Calculated properties

r2SCAN+rVV10 gives hexagonal 2H-WSe2 (P63/mmc) with W sites 4.17% occupied by Ti (6.7×10²⁰ dopants/cm³) (bulk layered crystal, periodic array of neutral dopants, at the undoped r2SCAN+rVV10 lattice, site symmetry -6m2) (remark: not checked against measurements) a ⟨dNN⟩ around Ti of 2.537 Å, a distance of Ti from the ideal lattice position of 0.00 Å and a mean bond distance between the atom to be replaced and its first neighbours in the perfect host crystal of 2.533 Å.